Calculated properties

The (211) surface plane of Ba5Ga2 [Ibam, orthorhombic] was studied in RPBE (remark: on (211), next to Ba and Ga, at a higher saddle than the lowest, with the bond at 2.03 Å), where its transition-state energy E_TS for dissociative adsorption of N2 with the RPBE functional equals 0.13 eV. Within RPBE, the (010) surface plane of Th2Co2In [Cmmm, orthorhombic] (remark: on the Th side of (010), next to Co and Th, at a higher saddle than the lowest, with the bond at 1.20 Å) is found to have a transition-state energy E_TS for dissociative adsorption of N2 with the RPBE functional of 0.25 eV.